First-principles data

1. CuZn$_{2}$Ge (P6$_{3}$/mmc, no. 194): rMS-RPBEl (remark: doubtful: it includes the strain energy of another functional's geometry) formation energy 0.10 eV/atom
2. Al$_{4}$SeS$_{3}$ (Cm, no. 8): PET-MAD-S 1.6+D3(BJ) (machine-learned potential) volume 22.6 Å³/atom